crystal  symmetry  case  observed  theory  remark  result
ferroelectric lithium tantalate  R3c  -  a = 5.153, c = 13.78 Å (rhombohedral perovskite), density 7450 kg/m³ (single crystal, trigonal 3m)  GGA-PBEsol  -  unit cell dimension a 5.128 Å; c-axis length 13.74 Å; density 7.512 g/cc; mean nearest-neighbor separation 1.935 Å; min. internuclear distance 1.910 Å
HfZrO4  Pban  Ta substituting for Zr, 1 in 4  -  GGA-PBE  doubtful: it includes the strain energy of another functional's geometry  energy of substitution 3.31 eV
TaW (100)  Cmmm  9.6 Å slab  -  EAM (force field)  -  surface energy σ 2.65 J/m2
Co2FeSi  Fm-3m  neutral Co vacancy, 32-atom cell, from the pure elements  -  DFT-LDA  doubtful: it includes the strain energy of another functional's geometry  defect formation enthalpy ΔH$_{f}$ 1.16 eV
lithium cobalt phosphate  I$\bar{4}$  neutral Co$_\text{P}$ center, 35-atom supercell  -  GGA-PBEsol  doubtful  cell spin magnetic moment 15 μB; maximum atom-resolved spin moment 2.561 μB
GeBiSbTe4  R3m, No. 160  two-dimensional crystal, thickness of 2 layers  -  r2SCAN+rVV10  doubtful  ionization potential 4.86 eV
Mg$_{4}$SnSiO$_{8}$  F$\bar{4}$3m  neutral V$_\text{Mg}$ center, 28-atom cell, μ$_{i}$ = μ$_{i}$(pure element)  -  GGA-PBE  -  defect formation enthalpy ΔH$_{f}$ 8.34 eV
Al$_{2}$SnO$_{5}$  Cmcm  -  -  rigid-ion Morse (force field)  -  bulk elastic modulus 190 GPa
BaSr3  Fm-3m  neutral Ba vacancy, 32-atom cell, Ba-rich  -  r²SCAN  -  defect formation enthalpy ΔH$_{f}$ 0.90 eV
PdGa$_{5}$  I4/mcm  Zn$_\text{Ga}$ center (2-fold site), 1 in every 20 substituted  -  r²SCAN  doubtful  energy of substitution -0.02 eV
Mg$_{3}$ZnSn$_{2}$Ge$_{2}$N$_{8}$  P1  -  -  PET-OMat-S (machine-learned potential)  -  bulk elastic modulus 132 GPa
cadmium sulfide  I$\bar{4}$m2  Mn$_\text{Cd}$ center, 6.25% Mn doping, +2% biaxial strain in the (001) plane  -  optB88-vdW  -  cell spin magnetic moment 5 μB; maximum atom-resolved spin moment 4.489 μB
SnGeSi2O8  Imm2  -  -  GGA-PBE  doubtful: the cell and its end members may not have kept one structure  mixing energy relative to GeSiO$_{4}$ and SnSiO$_{4}$ in the I41md structure 20.24 meV/atom
calcium fluoride (010)  Pnma  7.3 Å slab  -  GGA-PBE  -  E$_{vac}$ − E$_{CBM}$ 1.42 eV
Hf$_{2}$ZrTaSe$_{8}$  P2/m  La$_\text{Hf}$ center (site 2 of 2), 1 in every 4 substituted  -  PBE+D3(BJ)  -  DOS within ~0.4 eV of E$_{F}$ 0.346 states/eV per atom
Ba2PdO3  Immm  (100) surface, 3.9 Å film  -  GGA-PBE  -  E$_{vac}$ − E$_{CBM}$ 1.27 eV